DFT results

Calculations on monoclinic SnIrSe3 (P21/m) with r2SCAN+rVV10 yield a ρλ product along the least favorable axis of 66.3 ×10⁻¹⁶ Ω m².
With r2SCAN+rVV10, we obtain for tetragonal InSn3Se4 (P4/mmm) a g(E_F) of 0.17 per eV per atom.
Calculations on hexagonal Pt2InSb (P-6m2) with r²SCAN yield a Sb NQCC (absolute value) of 23.3 MHz and a max. NQR freq. (Sb) of 6.99 MHz.
Calculations on Mg6PtAu2 (Immm) with r²SCAN yield a Pt 5d contribution to N(E_F) in states per eV per Pt atom of 0.13 and an Au 5d contribution to N(E_F) in states per eV per Au atom of 0.034.
Calculations on tetragonal TiTa2Ge2 (P4/mbm) with r²SCAN yield an absorptive part of the interband relative permittivity at 3 eV of 15 and an absorptive part of the interband relative permittivity at 5 eV of 11.
Calculations on orthorhombic Zr5Ge2Si2 (Cmce) with r²SCAN yield a 400–700 nm absorption cross section per volume of a sphere in water in the small-particle limit of 14 μm²/μm³ and a 700–1350 nm absorption cross section per volume of a sphere in water in the small-particle limit of 5.7 μm²/μm³.
With HSE06, we obtain for orthorhombic CsNaTiSe3 (Cmcm) a calculated band-gap energy of 1.8 eV.
With r²SCAN, we obtain for orthorhombic La2Ni9Si (Cmmm) a volume scaling exponent of the magnetic moment of 3.09 and an inverse volume compressibility of 148 GPa.